First-principles data

At the RPBE//rev-vdW-DF2 level, RuH(PF2)2(PF3)* → RuH(PF2)(PF3)* + PF2* on Ru(0001) (remark: an earlier saddle may be higher) shows an activation barrier from the adsorbed reactant of 0.69 eV.
At the r2SCAN+rVV10//rev-vdW-DF2 level, CH2CO* → CH2C* + O* on Ir(211) (remark: the same calculation in rev-vdW-DF2 missed its lab check) shows an activation barrier from the adsorbed reactant of 0.40 eV and an energy of the transition state relative to the gas-phase reactant of -2.04 eV.